Hf$_{3}$TiSe$_{5}$Te$_{3}$ (P3m1), Cl substituting for Se (Cl$_{\mathrm{Se}}$) (site 5 of 5), 20% Cl
functional: PBEsol+DMFT
largest local d moment surviving at long times in the paramagnet: 0.144 μ_B
max. instantaneous d moment: 1.516 μ_B

anticotunnite dilithium oxide, (010) facet, 9.3 Å film
functional: HSE
valence band maximum below the vacuum level: 4.7 eV

H4Mn2P2SO9 (P1), far pair
functional: GGA-PBEsol
remark: not the ground state
unit-cell parameter a: 7.018 Å
unit cell dimension b: 7.676 Å
unit-cell edge length c: 8.132 Å
minimum distance between the two sulfur atoms: 4.086 Å

WSn$_{3}$S$_{5}$Se$_{3}$ (Cm)
functional: GGA-PBEsol
density of states N(E) averaged over approximately E$_{F}$ ± 0.4 eV: 0.408 states/eV per atom